Relaxed structures from a DFT study of Nb(CH3)3Cl2 adsorbed on Si-terminated NbSi2(10-12) precovered with 6.5 CH3 per nm²

They can include metastable forms and reference structures, such as a clean host or a free molecule. Learned potentials proposed many of the starting structures, and made any amorphous part.

A slab (C13Cl2H39Nb28Si60), relaxed in rev-vdW-DF2 with the first 45 atoms held:
142
Lattice="14.3393 0 0 -4.658 10.7008 0 0 0 27.5" pbc="T T F"
Si 10.837 1.617 6
Si 6.56 2.243 6.037
Si -0.275 5.184 6
Si 9.787 5.81 6.037
Si 2.952 8.751 6
Si -1.325 9.377 6.037
Si 13.782 0.504 6.487
Si 2.67 4.071 6.487
Si 5.897 7.638 6.487
Nb 8.364 0.541 6.881
Si 4.105 1.081 6.863
Nb 11.592 4.108 6.881
Si 7.332 4.648 6.863
Nb 0.479 7.674 6.881
Si 10.559 8.215 6.863
Nb 0.284 2.986 7.313
Nb 3.511 6.553 7.313
Nb 6.738 10.12 7.313
Nb 1.702 0.082 7.744
Nb 4.929 3.648 7.744
Nb 8.156 7.215 7.744
Si 9.119 3.031 7.763
Si -1.993 6.598 7.763
Si 1.234 10.165 7.763
Si 12.238 1.901 8.138
Si 1.126 5.468 8.138
Si 4.353 9.035 8.138
Si 6.803 2.023 8.588
Si 2.526 2.649 8.626
Si 10.03 5.59 8.588
Si 5.753 6.216 8.626
Si -1.082 9.157 8.588
Si 8.981 9.783 8.626
Si 9.748 0.911 9.076
Si -1.364 4.478 9.076
Si 1.863 8.045 9.076
Nb 4.331 0.947 9.47
Si 0.071 1.487 9.451
Nb 7.558 4.514 9.47
Si 3.298 5.054 9.451
Nb 10.785 8.081 9.47
Si 6.525 8.621 9.451
Nb 10.589 3.393 9.901
Nb -0.523 6.96 9.901
Nb 2.704 10.526 9.901
Nb 12.008 0.461 10.284
Nb 0.889 4.072 10.336
Nb 4.129 7.631 10.274
Si -2.797 10.581 10.319
Si 5.127 3.432 10.351
Si 8.324 7.019 10.37
Si 8.21 2.279 10.698
Si 11.434 5.869 10.726
Si 0.332 9.439 10.668
Si 1.724 6.617 11.122
Si 2.719 2.44 11.224
Si 12.829 3.126 11.175
Si 5.92 5.942 11.206
Si 4.952 10.215 11.158
Si 9.233 9.563 11.31
Si 8.991 4.892 11.639
Si 5.739 1.343 11.832
Si -2.212 8.516 11.763
Nb 0.317 1.45 11.941
Nb 3.48 4.952 11.994
Nb 6.716 8.558 12
Si 10.475 1.851 12.098
Si 2.501 8.972 12.153
Si -0.625 5.38 12.263
Nb 3.401 0.222 12.357
Nb 6.639 3.757 12.548
Nb 9.748 7.286 12.58
Nb 0.103 7.98 12.747
Si 12.411 0.49 12.8
Nb 8.03 0.799 12.798
Si 4.325 7.296 12.807
Nb 11.199 4.44 12.94
Si 4.155 2.759 13.147
Si 1.155 3.877 13.224
Si 7.189 6.417 13.244
Si -3.56 10.058 13.323
Si -2.14 6.797 13.476
Si 9.022 2.932 13.629
Si 13.073 2.661 13.713
Si 2.06 6.466 13.706
Si 1.057 10.243 13.663
Si 4.499 9.377 13.776
H 7.187 8.904 14.059
C 7.429 9.992 14.225
H 9.678 8.139 14.404
H 3.37 0.643 14.511
C 3.641 1.733 14.662
Nb 8.701 5.16 14.819
H 8.368 9.939 14.79
H -0.23 7.96 14.887
H 6.663 10.411 14.882
H 8.185 0.805 14.954
C -1.197 7.378 15.033
C 8.855 1.705 15.132
H 2.761 2.163 15.143
Cl 6.494 3.698 15.127
H 5.575 6.221 15.115
C 6.61 6.592 15.121
C 9.507 7.238 15.102
C 1.163 3.824 15.179
C -3.521 10.151 15.259
H 9.829 1.317 15.45
H 4.472 1.716 15.378
H 6.649 7.658 15.362
H 1.166 0.522 15.501
H 0.945 2.805 15.52
Cl 11.068 4.655 15.465
C 12.904 2.136 15.567
H 2.138 4.127 15.577
H 0.39 4.48 15.606
H -0.905 6.48 15.596
C 2.365 6.561 15.603
H -2.586 9.711 15.634
C 1.107 10.336 15.592
H 10.423 7.207 15.707
H 8.709 7.655 15.737
H -1.799 8.023 15.684
C 4.582 9.204 15.703
H 13.587 1.315 15.821
H 11.871 1.807 15.754
H 2.6 7.607 15.835
H 9.995 9.691 15.82
H 3.207 5.935 15.938
H 1.706 9.484 15.943
H 6.201 0.558 16.003
H 8.356 2.205 15.971
H 7.086 6.091 15.993
H 4.659 8.16 16.022
H 0.097 10.211 16.009
H 3.671 9.635 16.138
H 5.424 9.755 16.147
H -1.243 2.979 16.241
H 1.471 6.29 16.179
C 8.622 5.03 17.084
H 8.978 4.011 17.314
H 7.634 5.141 17.56
H 9.319 5.735 17.564

A slab (C13Cl2H39Nb28Si60), relaxed in rev-vdW-DF2 with the first 45 atoms held:
142
Lattice="14.3393 0 0 -4.658 10.7008 0 0 0 27.5" pbc="T T F"
Si 10.837 1.617 6
Si 6.56 2.243 6.037
Si -0.275 5.184 6
Si 9.787 5.81 6.037
Si 2.952 8.751 6
Si -1.325 9.377 6.037
Si 13.782 0.504 6.487
Si 2.67 4.071 6.487
Si 5.897 7.638 6.487
Nb 8.364 0.541 6.881
Si 4.105 1.081 6.863
Nb 11.592 4.108 6.881
Si 7.332 4.648 6.863
Nb 0.479 7.674 6.881
Si 10.559 8.215 6.863
Nb 0.284 2.986 7.313
Nb 3.511 6.553 7.313
Nb 6.738 10.12 7.313
Nb 1.702 0.082 7.744
Nb 4.929 3.648 7.744
Nb 8.156 7.215 7.744
Si 9.119 3.031 7.763
Si -1.993 6.598 7.763
Si 1.234 10.165 7.763
Si 12.238 1.901 8.138
Si 1.126 5.468 8.138
Si 4.353 9.035 8.138
Si 6.803 2.023 8.588
Si 2.526 2.649 8.626
Si 10.03 5.59 8.588
Si 5.753 6.216 8.626
Si -1.082 9.157 8.588
Si 8.981 9.783 8.626
Si 9.748 0.911 9.076
Si -1.364 4.478 9.076
Si 1.863 8.045 9.076
Nb 4.331 0.947 9.47
Si 0.071 1.487 9.451
Nb 7.558 4.514 9.47
Si 3.298 5.054 9.451
Nb 10.785 8.081 9.47
Si 6.525 8.621 9.451
Nb 10.589 3.393 9.901
Nb -0.523 6.96 9.901
Nb 2.704 10.526 9.901
Si 5.097 3.435 10.322
Nb 0.902 4.069 10.284
Si 8.323 7 10.334
Nb 4.119 7.617 10.271
Si -2.814 10.565 10.33
Nb 12.014 0.517 10.393
Si 8.169 2.31 10.685
Si 11.435 5.846 10.722
Si 0.315 9.434 10.698
Si 12.862 3.102 11.107
Si 1.734 6.633 11.14
Si 2.727 2.426 11.232
Si 5.961 6.004 11.249
Si 4.98 10.221 11.201
Si 9.146 9.571 11.293
Si 5.68 1.344 11.764
Si 8.941 4.9 11.798
Si -2.189 8.471 11.777
Nb 0.315 1.423 11.976
Si 10.303 1.863 12.037
Nb 3.504 4.94 11.986
Nb 6.704 8.478 11.993
Si -0.674 5.425 12.119
Si 2.533 8.98 12.167
Nb 3.332 0.215 12.425
Nb 6.568 3.784 12.429
Nb 9.799 7.331 12.451
Nb 7.939 0.815 12.787
Nb 11.278 4.307 12.846
Nb 0.116 7.942 12.803
Si 1.187 3.968 12.853
Si 4.317 7.274 12.851
Si 12.345 1.277 13.165
Si 4.164 2.742 13.201
Si 7.416 6.307 13.235
Si -3.706 9.905 13.198
Si -2.167 6.679 13.55
Si 0.993 10.285 13.547
Si 8.909 3.099 13.557
Si 4.632 9.441 13.727
Si 1.965 6.31 13.756
Si -0.824 3.269 13.941
H 6.272 4.24 14.539
H 3.042 0.73 14.575
H 9.615 7.83 14.568
C 3.376 1.808 14.698
C 6.66 5.301 14.699
C 9.96 8.911 14.698
H 7.117 10.034 14.69
C 11.86 0.427 14.81
H 7.605 0.84 14.894
H 10.882 4.329 14.928
H -0.206 7.929 14.903
C 6.56 0.393 15.034
H 2.457 2.337 14.99
C 9.898 3.759 15.059
H 5.763 5.836 15.053
C -1.205 7.39 15.054
H 9.071 9.415 15.093
H 10.888 0.792 15.175
H 5.985 1.219 15.468
H 7.372 5.194 15.529
H -3.63 8.852 15.499
H 12.633 0.625 15.569
H 4.067 1.777 15.553
H 9.294 4.463 15.647
C 2.299 5.92 15.606
H -1.796 8.117 15.627
C 4.641 9.088 15.621
H 10.175 2.91 15.703
H 2.951 5.04 15.717
H -0.937 6.548 15.71
C -0.509 3.092 15.82
H 2.074 10.323 15.799
H 5.414 8.346 15.871
H 3.664 8.679 15.918
H 0.184 2.265 16.041
H 1.354 5.729 16.139
H 2.786 6.778 16.092
H -0.066 4.021 16.21
H 4.826 10 16.208
H 7.847 7.482 16.336
H 12.888 2.916 16.362
H 10.968 6.179 16.529
C 7.772 7.845 17.376
H 7.821 8.943 17.381
C 11.058 6.021 17.619
H 11.078 4.94 17.821
H 6.806 7.514 17.791
H -2.348 6.487 17.968
Cl 8.202 4.92 18.355
Cl -3.814 8.997 18.509
Nb 9.354 6.965 18.559
C 9.16 6.916 20.694
H 8.093 6.84 20.96
H 9.678 6.018 21.072
H 9.592 7.812 21.162

A slab (C13Cl2H39Nb28Si60), relaxed in rev-vdW-DF2 with the first 45 atoms held:
142
Lattice="14.3393 0 0 -4.658 10.7008 0 0 0 27.5" pbc="T T F"
Si 10.837 1.617 6
Si 6.56 2.243 6.037
Si -0.275 5.184 6
Si 9.787 5.81 6.037
Si 2.952 8.751 6
Si -1.325 9.377 6.037
Si 13.782 0.504 6.487
Si 2.67 4.071 6.487
Si 5.897 7.638 6.487
Nb 8.364 0.541 6.881
Si 4.105 1.081 6.863
Nb 11.592 4.108 6.881
Si 7.332 4.648 6.863
Nb 0.479 7.674 6.881
Si 10.559 8.215 6.863
Nb 0.284 2.986 7.313
Nb 3.511 6.553 7.313
Nb 6.738 10.12 7.313
Nb 1.702 0.082 7.744
Nb 4.929 3.648 7.744
Nb 8.156 7.215 7.744
Si 9.119 3.031 7.763
Si -1.993 6.598 7.763
Si 1.234 10.165 7.763
Si 12.238 1.901 8.138
Si 1.126 5.468 8.138
Si 4.353 9.035 8.138
Si 6.803 2.023 8.588
Si 2.526 2.649 8.626
Si 10.03 5.59 8.588
Si 5.753 6.216 8.626
Si -1.082 9.157 8.588
Si 8.981 9.783 8.626
Si 9.748 0.911 9.076
Si -1.364 4.478 9.076
Si 1.863 8.045 9.076
Nb 4.331 0.947 9.47
Si 0.071 1.487 9.451
Nb 7.558 4.514 9.47
Si 3.298 5.054 9.451
Nb 10.785 8.081 9.47
Si 6.525 8.621 9.451
Nb 10.589 3.393 9.901
Nb -0.523 6.96 9.901
Nb 2.704 10.526 9.901
Nb 12.008 0.462 10.283
Nb 0.889 4.072 10.336
Nb 4.129 7.631 10.274
Si -2.798 10.582 10.319
Si 5.128 3.432 10.351
Si 8.323 7.02 10.37
Si 8.21 2.278 10.698
Si 11.434 5.869 10.726
Si 0.332 9.439 10.667
Si 1.724 6.617 11.121
Si 2.72 2.441 11.223
Si 12.829 3.127 11.174
Si 5.921 5.942 11.206
Si 4.951 10.215 11.158
Si 9.233 9.563 11.311
Si 8.991 4.892 11.638
Si 5.74 1.342 11.833
Si -2.213 8.515 11.762
Nb 0.318 1.452 11.941
Nb 3.48 4.953 11.994
Nb 6.716 8.558 11.999
Si 10.476 1.852 12.097
Si 2.501 8.97 12.152
Si -0.624 5.38 12.266
Nb 3.402 0.221 12.357
Nb 6.64 3.756 12.548
Nb 9.747 7.286 12.58
Nb 0.101 7.981 12.745
Si 12.415 0.495 12.799
Nb 8.031 0.798 12.799
Si 4.326 7.295 12.809
Nb 11.198 4.44 12.941
Si 4.157 2.758 13.148
Si 1.157 3.875 13.226
Si 7.19 6.418 13.245
Si -3.56 10.058 13.324
Si -2.142 6.798 13.475
Si 9.024 2.932 13.629
Si 13.08 2.667 13.712
Si 2.058 6.467 13.703
Si 1.059 10.241 13.663
Si 4.496 9.375 13.78
H 7.185 8.915 14.06
C 7.425 10.003 14.226
H 9.662 8.142 14.4
H 3.371 0.638 14.505
C 3.648 1.726 14.66
Nb 8.701 5.161 14.819
H 8.359 9.954 14.8
H -0.232 7.962 14.886
H 6.652 10.428 14.873
H 8.186 0.808 14.953
C -1.198 7.379 15.032
C 8.858 1.706 15.132
Cl 6.496 3.699 15.127
H 5.576 6.218 15.116
C 6.609 6.593 15.121
C 9.503 7.241 15.101
H 2.772 2.155 15.15
C 1.18 3.82 15.18
C -3.524 10.151 15.259
H 9.832 1.315 15.449
H 4.484 1.702 15.37
H 6.644 7.661 15.358
H 1.174 0.522 15.499
H 0.964 2.8 15.519
Cl 11.068 4.657 15.467
C 12.915 2.147 15.566
H 2.158 4.122 15.571
H 0.41 4.474 15.615
H -0.904 6.481 15.594
C 2.35 6.569 15.601
H -2.596 9.701 15.638
C 1.114 10.332 15.591
H 10.423 7.215 15.7
H 8.707 7.656 15.742
H -1.8 8.022 15.685
C 4.583 9.197 15.707
H 13.599 1.327 15.82
H 11.883 1.818 15.758
H 2.566 7.618 15.833
H 9.984 9.701 15.817
H 3.198 5.955 15.943
H 1.727 9.491 15.941
H 6.197 0.561 15.998
H 8.361 2.204 15.972
H 7.088 6.098 15.994
H 4.623 8.149 16.023
H 0.107 10.196 16.012
H 5.45 9.712 16.144
H -1.23 2.993 16.238
H 1.456 6.286 16.172
H 3.694 9.662 16.152
C 8.62 5.033 17.085
H 8.986 4.017 17.317
H 7.63 5.134 17.558
H 9.308 5.746 17.565

A slab (C13Cl2H39Nb28Si60), relaxed in rev-vdW-DF2 with the first 45 atoms held:
142
Lattice="14.3393 0 0 -4.658 10.7008 0 0 0 27.5" pbc="T T F"
Si 10.837 1.617 6
Si 6.56 2.243 6.037
Si -0.275 5.184 6
Si 9.787 5.81 6.037
Si 2.952 8.751 6
Si -1.325 9.377 6.037
Si 13.782 0.504 6.487
Si 2.67 4.071 6.487
Si 5.897 7.638 6.487
Nb 8.364 0.541 6.881
Si 4.105 1.081 6.863
Nb 11.592 4.108 6.881
Si 7.332 4.648 6.863
Nb 0.479 7.674 6.881
Si 10.559 8.215 6.863
Nb 0.284 2.986 7.313
Nb 3.511 6.553 7.313
Nb 6.738 10.12 7.313
Nb 1.702 0.082 7.744
Nb 4.929 3.648 7.744
Nb 8.156 7.215 7.744
Si 9.119 3.031 7.763
Si -1.993 6.598 7.763
Si 1.234 10.165 7.763
Si 12.238 1.901 8.138
Si 1.126 5.468 8.138
Si 4.353 9.035 8.138
Si 6.803 2.023 8.588
Si 2.526 2.649 8.626
Si 10.03 5.59 8.588
Si 5.753 6.216 8.626
Si -1.082 9.157 8.588
Si 8.981 9.783 8.626
Si 9.748 0.911 9.076
Si -1.364 4.478 9.076
Si 1.863 8.045 9.076
Nb 4.331 0.947 9.47
Si 0.071 1.487 9.451
Nb 7.558 4.514 9.47
Si 3.298 5.054 9.451
Nb 10.785 8.081 9.47
Si 6.525 8.621 9.451
Nb 10.589 3.393 9.901
Nb -0.523 6.96 9.901
Nb 2.704 10.526 9.901
Si 5.097 3.434 10.322
Nb 0.903 4.069 10.284
Si 8.322 7.001 10.329
Nb 4.118 7.619 10.272
Si -2.816 10.566 10.334
Nb 12.014 0.518 10.393
Si 8.168 2.31 10.687
Si 11.436 5.846 10.716
Si 0.314 9.434 10.701
Si 12.864 3.099 11.102
Si 1.733 6.633 11.14
Si 2.728 2.424 11.234
Si 5.958 6.004 11.248
Si 4.98 10.222 11.203
Si 9.147 9.575 11.294
Si 5.681 1.341 11.768
Si 8.939 4.899 11.794
Si -2.19 8.474 11.777
Nb 0.315 1.422 11.983
Si 10.303 1.865 12.04
Nb 3.506 4.941 11.987
Nb 6.704 8.479 11.988
Si -0.669 5.418 12.121
Si 2.531 8.982 12.167
Nb 3.333 0.212 12.433
Nb 6.568 3.785 12.429
Nb 9.797 7.329 12.441
Nb 7.942 0.816 12.792
Si 1.2 3.965 12.85
Nb 11.275 4.307 12.835
Nb 0.114 7.939 12.805
Si 4.311 7.284 12.852
Si 12.348 1.325 13.183
Si 4.17 2.744 13.201
Si 7.413 6.311 13.223
Si -3.714 9.896 13.211
Si -2.175 6.673 13.535
Si 8.91 3.108 13.561
Si 0.999 10.281 13.553
Si 4.653 9.448 13.732
Si 1.975 6.323 13.76
Si -0.816 3.322 13.938
H 9.559 7.797 14.535
H 3.048 0.732 14.573
H 6.302 4.259 14.566
C 3.387 1.81 14.695
C 6.663 5.329 14.707
C 9.929 8.867 14.688
H 7.121 10.084 14.695
C 11.873 0.474 14.83
H 7.614 0.863 14.886
H 10.894 4.346 14.919
H -0.227 7.899 14.912
C 6.587 0.378 15.034
H 2.469 2.341 14.99
H 5.76 5.858 15.048
C -1.233 7.372 15.048
C 9.898 3.797 15.06
H 9.046 9.378 15.089
H 10.909 0.84 15.213
H 5.997 1.175 15.505
H 7.384 5.259 15.535
H -3.67 8.765 15.492
H 12.661 0.655 15.577
H 4.074 1.78 15.553
H 9.304 4.535 15.617
C 2.297 5.929 15.61
H -1.83 8.103 15.605
C 4.713 9.085 15.627
H 10.159 2.963 15.729
H 3.128 5.217 15.731
H -0.984 6.537 15.721
C -0.538 3.293 15.828
H 2.134 10.292 15.774
H 5.546 8.4 15.856
H 3.778 8.597 15.94
H 0.425 2.847 16.113
H 1.397 5.491 16.069
H -0.56 4.33 16.2
H 2.536 6.852 16.162
H 4.84 10.004 16.217
H 12.996 2.746 16.341
H 1.129 0.485 16.47
H -0.386 9.969 16.492
C 0.844 0.263 17.513
H 9.728 10.208 17.519
C -0.258 9.726 17.562
H -0.053 8.651 17.662
H 0.481 1.192 17.98
H 0.589 10.308 17.955
Cl -2.835 8.08 18.418
Cl 3.353 1.813 18.525
Nb -2.069 10.293 18.6
C -2.097 10.313 20.745
H 1.888 0.416 21.087
H -1.079 10.533 21.109
H -2.433 9.352 21.156

A slab (C13Cl2H39Nb28Si60), relaxed in rev-vdW-DF2 with the first 45 atoms held:
142
Lattice="14.3393 0 0 -4.658 10.7008 0 0 0 27.5" pbc="T T F"
Si 10.837 1.617 6
Si 6.56 2.243 6.037
Si -0.275 5.184 6
Si 9.787 5.81 6.037
Si 2.952 8.751 6
Si -1.325 9.377 6.037
Si 13.782 0.504 6.487
Si 2.67 4.071 6.487
Si 5.897 7.638 6.487
Nb 8.364 0.541 6.881
Si 4.105 1.081 6.863
Nb 11.592 4.108 6.881
Si 7.332 4.648 6.863
Nb 0.479 7.674 6.881
Si 10.559 8.215 6.863
Nb 0.284 2.986 7.313
Nb 3.511 6.553 7.313
Nb 6.738 10.12 7.313
Nb 1.702 0.082 7.744
Nb 4.929 3.648 7.744
Nb 8.156 7.215 7.744
Si 9.119 3.031 7.763
Si -1.993 6.598 7.763
Si 1.234 10.165 7.763
Si 12.238 1.901 8.138
Si 1.126 5.468 8.138
Si 4.353 9.035 8.138
Si 6.803 2.023 8.588
Si 2.526 2.649 8.626
Si 10.03 5.59 8.588
Si 5.753 6.216 8.626
Si -1.082 9.157 8.588
Si 8.981 9.783 8.626
Si 9.748 0.911 9.076
Si -1.364 4.478 9.076
Si 1.863 8.045 9.076
Nb 4.331 0.947 9.47
Si 0.071 1.487 9.451
Nb 7.558 4.514 9.47
Si 3.298 5.054 9.451
Nb 10.785 8.081 9.47
Si 6.525 8.621 9.451
Nb 10.589 3.393 9.901
Nb -0.523 6.96 9.901
Nb 2.704 10.526 9.901
Nb 4.13 7.628 10.25
Nb 12.022 0.478 10.315
Nb 0.882 4.076 10.297
Si -2.8 10.575 10.318
Si 5.114 3.445 10.356
Si 8.314 7.018 10.368
Si 8.204 2.28 10.69
Si 11.432 5.866 10.725
Si 0.319 9.421 10.707
Si 2.711 2.438 11.209
Si 12.822 3.103 11.172
Si 5.936 5.955 11.191
Si 1.732 6.641 11.23
Si 4.957 10.222 11.159
Si 9.216 9.566 11.339
Si 8.992 4.887 11.644
Si -2.179 8.498 11.742
Si 5.727 1.335 11.834
Nb 0.33 1.434 11.941
Nb 3.502 4.934 11.978
Nb 6.723 8.566 11.99
Si 10.449 1.842 12.078
Si -0.704 5.429 12.168
Si 2.498 8.979 12.174
Nb 3.371 0.224 12.364
Nb 6.62 3.764 12.548
Nb 9.74 7.278 12.57
Nb 8.014 0.806 12.777
Si 4.348 7.226 12.79
Nb 0.099 7.95 12.837
Si 12.419 0.608 12.879
Si 1.103 3.953 12.913
Nb 11.2 4.428 12.95
Si 4.159 2.745 13.128
Si 7.184 6.43 13.245
Si -3.591 10.027 13.322
Si -2.191 6.826 13.492
Si 9.001 2.938 13.592
Si 4.476 9.322 13.697
Si 1.023 10.258 13.673
Si -1.045 2.856 13.758
H 7.178 8.991 14.033
C 7.359 10.081 14.275
Si 1.414 6.031 14.365
H 9.62 8.105 14.399
H 3.252 0.766 14.556
C 3.447 1.871 14.664
Nb 8.681 5.139 14.815
H 8.246 0.796 14.938
H 2.48 2.324 14.925
H -0.353 8.079 14.928
H 8.244 10.015 14.924
H 6.515 10.428 14.884
C -1.442 7.735 14.99
C 8.873 1.725 15.105
Cl 6.469 3.705 15.121
C 6.664 6.594 15.133
C 9.501 7.201 15.1
H 5.625 6.251 15.163
H 3.754 6.71 15.189
H -2.021 8.631 15.218
C -3.713 10.192 15.254
H 9.875 1.392 15.408
H 6.75 7.662 15.356
H 0.246 0.305 15.469
H 4.144 1.946 15.509
Cl 11.023 4.589 15.466
H 3.423 5 15.497
H -0.714 5.084 15.514
C 2.976 6.009 15.491
C -0.959 2.393 15.626
C 4.425 9.137 15.616
H -2.738 10.52 15.642
C 1.104 10.607 15.564
H 10.441 7.163 15.664
H 6.034 0.944 15.807
H 12.79 1.485 15.825
C 0.321 5.318 15.782
H 8.736 7.617 15.775
H -4.019 9.312 15.832
H 0.082 2.208 15.926
H 8.366 2.209 15.948
H -1.428 7.071 15.863
H 3.412 8.792 15.869
H 7.143 6.09 16.003
H 5.123 8.389 16.003
H 1.858 9.946 16.012
H 0.136 10.374 16.036
H 4.602 10.085 16.142
H 0.795 4.419 16.201
H -1.361 3.186 16.264
H 2.661 6.246 16.522
H 0.316 6.077 16.584
C 8.598 4.99 17.086
H 8.955 3.97 17.313
H 7.61 5.098 17.561
H 9.294 5.695 17.567
